Calculated properties

formula	space group	method	volume [Å³ per atom]
tetragonal NiSbO4	I4_1md, tetragonal	MACE-MPA-0 (machine-learned potential)	11.1